DFT results

S at the Σ11 (332)[1-10] symmetric tilt grain boundary of fcc Cu, solute in its most stable interstitial site, area per solute 1.20 nm²
functional: r2SCAN meta-GGA
remark: this method missed its lab check
segregation energy from a substitutional site in bulk Cu (negative if bound): -0.68 eV